Simulation summary

- ScGaAlInN4 (Pm, monoclinic), Mg atom occupying a Sc lattice site, sublattice concentration 1/4: r²SCAN total spin magnetic moment of the cell 1 μ_B, largest local spin magnetic moment μ_spin 0.171 μ_B
- CsRbPb2Br6 (P4/mmm, tetragonal): PET-OMAD-S (machine-learned potential) volume 40.4 Å3/atom